Task: estimate the PBEsol result for ordered Mg0.75Zn0.25GeTe3 (Pm, #6) (remark: doubtful: the cell and its end members may not have kept one structure).
Answer: mixing energy relative to MgGeTe3 and ZnGeTe3 in the Pm structure 2.921 meV per atom

Q: What does PET-OMat-S (machine-learned potential) give for ordered PbS0.8Se0.2 (R-3m, #166)?
A: The formation energy is -0.55 eV atom⁻¹.

Task: estimate the PBE result for the (1 1 0) face of L10 NiFe (P4/mmm, #123) (7.1 Å thin film).
Answer: γ_surf 2.37 J/m2

Q: What does MS2 give for P-gold(I) bromide?
A: The electron effective mass is 0.80 m_0.

Task: estimate the Tersoff (force field) result for ordered Si0.25Ge0.75 (P-4m2, #115).
Answer: atomic volume 21.9 Å^3/atom

Q: What does PBEsol give for cubic strontium fluoride?
A: The a-axis lattice constant is 5.757 angstrom, the volumetric mass density is 4.372 g/cm3, the average nearest-neighbor distance is 2.493 angstrom and the shortest interatomic distance is 2.493 angstrom.
As measured, SrF2 (Fm-3m) has a = 5.8 Å (300 K) and a density of 4.2 g/cm³.

Q: What does PBEsol give for titanium tantalum silicide (TiTaSi2) (P-6m2, #187)?
A: The bulk modulus B0 is 170 GPa.

Q: What does vdW-DF give for the (11-20) face of ordered Na0.75Li0.25S (P-6m2, #187) (6.5 Å thin film)?
A: The E_vac − E_VBM is 4.07 eV.